Computed values

r²SCAN run on InP (F-43m) with S on 3.12% of the P sites (6.1×10²⁰ cm⁻³), periodic array of neutral dopants, at the undoped r2SCAN+rVV10 lattice, no spin-orbit coupling (remark: the same calculation in HSE06 missed its lab check) finished: optical bandgap increase with EF raised rigidly in the undoped host bands to give the same electron count = 0.995 eV, optical effective mass for the same electron doping modeled by a rigid Fermi-level shift in the undoped host = 0.271 m₀, unscreened Drude plasma frequency of the pure host with equivalent rigid-band electron doping = 1.77 eV
LAK on r²SCAN geometries run on GaAs (space group F-43m) doped with Sn to 1.4×10²¹ cm⁻³ (6.25% substitution of Ga), regularly spaced neutral dopants, constrained to the pristine r2SCAN cell, no SO coupling (remark: the same calculation in HSE06 missed its lab check) finished: optical bandgap increase with EF raised rigidly in the undoped host bands to give the same electron count = 0.758 eV, optical effective mass for the same electron doping modeled by a rigid Fermi-level shift in the undoped host = 0.249 m₀, unscreened Drude plasma frequency of the pure host with equivalent rigid-band electron doping = 2.76 eV